First-principles data

- BaIn2RuO6 in R3: r2SCAN (remark: the magnetic order is undecided) maximum local moment m$_{max}$ 1.28 μB, μ$_{0M}$ 0.06 T, modulus of the electron spin polarization P(E$_{F}$) 21 %, energy change from FM to the most stable non-FM ordering -13 meV per magnetic atom
- GaVO3 in R3c: r2SCAN+U maximum local moment m$_{max}$ 1.56 μB, μ$_{0M}$ 0.47 T, energy change from FM to the most stable non-FM ordering 6 meV per magnetic atom
- Y$_{4}$Ge (yttrium germanide) in P-42$_{1}$c: r2SCAN maximum local moment m$_{max}$ 0.21 μB, μ$_{0M}$ 0.16 T, modulus of the electron spin polarization P(E$_{F}$) 93 %, energy change from FM to the most stable non-FM ordering 11 meV per magnetic atom
- ZnNiFe$_{4}$O$_{8}$ (zinc nickel iron oxide) in F-43m: r2SCAN+U maximum local moment m$_{max}$ 4.01 μB, μ$_{0M}$ 1.39 T, energy change from FM to the most stable non-FM ordering -35 meV per magnetic atom [experimental value: ZnNiFe4O8 (Fd-3m): saturation magnetisation 0.37 T (Ferroxcube ferrite, nominal composition)]
- Sr3Ta3Ni4 in Cmcm: r2SCAN (remark: the magnetic order is undecided) maximum local moment m$_{max}$ 0.07 μB, μ$_{0M}$ 0.01 T, modulus of the electron spin polarization P(E$_{F}$) 9 %
- intermetallic Mn$_{2}$Cu in I4/mmm: r2SCAN maximum local moment m$_{max}$ 3.72 μB, μ$_{0M}$ 0.00 T, modulus of the electron spin polarization P(E$_{F}$) 0.00 %, energy change from FM to the most stable non-FM ordering -329.3 meV per magnetic atom
- Li$_{4}$Ni$_{3}$Pd$_{3}$Nb$_{2}$O$_{16}$ in C2/m: r2SCAN+U maximum local moment m$_{max}$ 1.66 μB, μ$_{0M}$ 0.00 T, energy change from FM to the most stable non-FM ordering -3 meV per magnetic atom
- Y$_{3}$InN$_{4}$ (yttrium indium nitride) in P3m1: r2SCAN maximum local moment m$_{max}$ 0.25 μB, μ$_{0M}$ 0.01 T, modulus of the electron spin polarization P(E$_{F}$) 58 %, energy change from FM to the most stable non-FM ordering 5 meV per magnetic atom